Simulation summary

With DFT (PBE), we obtain for Ga2AlInSb4 in No. 25 ((2,2) superlattice) an E_f of -0.1 eV per atom.
Calculations on Zn2STe in No. 115 with DFT (PBE) (remark: doubtful: it includes the strain energy of another functional's geometry) yield an E_f of -0.6 eV per atom.
Calculations on Co2PdPtNi2 in No. 156 ((1,1) superlattice) with DFT (PBEsol) yield an E_f of 0.1 eV per atom.
With DFT (r2SCAN), we obtain for NbWS4 in P-6m2 (remark: doubtful: it includes the strain energy of another functional's geometry) an E_f of -1.0 eV per atom.
With MACE-MPA-0 (machine-learned potential), we obtain for GaSc2N3 in No. 164 an E_f of -1.3 eV per atom.
With PET-MAD-S 1.6 (machine-learned potential), we obtain for Mg3Zn3S4Se2 in No. 146 ((2,2) superlattice) an E_f of -1.3 eV per atom.
With DFT (PBE), we obtain for Y2Ir2MgAl in No. 51 ((2,2) superlattice) an E_f of -0.6 eV per atom.
Calculations on Hf2PtAl in No. 47 with DFT (PBEsol) yield an E_f of -0.7 eV per atom.